DFT results

* tetragonal Y$_{2}$PtAl (space group P4/mmm), (110) slab, 7.5 Å thick film: HSE06 density of states within about 0.2 eV of the Fermi level 0.615 states/eV per atom
* TaPd2 (space group Immm), (100) surface, 5.7 Å film: HSE06 density of states within about 0.2 eV of the Fermi level 0.784 states/eV per atom
* tetragonal U$_{2}$N$_{2}$Te (space group I4/mmm), (101) slab, 7.3 Å thick film: r2SCAN density of states within about 0.2 eV of the Fermi level 0.540 states/eV per atom, spin polarisation near the Fermi level 100 %, largest spin moment on one atom 1.706 μB
* tetragonal La$_{4}$AgIn (space group P4/mmm), (110) slab, 8.3 Å thick film: r2SCAN+D3(BJ)-ATM density of states within about 0.2 eV of the Fermi level 1.337 states/eV per atom
* tetragonal ZrCoSi (space group P4/nmm), (100) slab, 5.6 Å thick film: PBEsol density of states within about 0.2 eV of the Fermi level 1.065 states/eV per atom
* Hf4Sb2AsP (space group P-3m1), (11-20) surface, 7.6 Å film: HISS density of states within about 0.2 eV of the Fermi level 0.390 states/eV per atom
* orthorhombic Fe$_{3}$B$_{4}$ (space group Immm): HSE06 density of states within about 0.2 eV of the Fermi level 0.178 states/eV per atom, spin polarisation near the Fermi level 17.22 %, largest spin moment on one atom 2.089 μB
* full-Heusler ScAu$_{2}$Al: HSE06 density of states within about 0.2 eV of the Fermi level 0.368 states/eV per atom, mean Fermi velocity 8.247 10⁵ m/s
* trigonal MnSeTe (space group P3m1), 2D slab, 3-layer slab: HSE06 density of states within about 0.2 eV of the Fermi level 0.342 states/eV per atom, spin polarisation near the Fermi level 72.15 %, largest spin moment on one atom 3.958 μB
* orthorhombic BaSr$_{2}$Zn$_{4}$ (space group Immm), (100) slab, 4.4 Å thick film: PBEsol density of states within about 0.2 eV of the Fermi level 1.054 states/eV per atom
* orthorhombic Co$_{2}$Ni$_{2}$GeSi$_{3}$ (space group Fmm2), (110) slab, 4.4 Å thick film: r2SCAN density of states within about 0.2 eV of the Fermi level 0.456 states/eV per atom, largest spin moment on one atom 1.031 μB
* hexagonal Y$_{3}$AuAl$_{3}$Ge$_{2}$ (space group P$\bar{6}$2m), (10$\bar{1}$0) slab, 12.1 Å thick film: HSE06 (remark: doubtful) density of states within about 0.2 eV of the Fermi level 0.382 states/eV per atom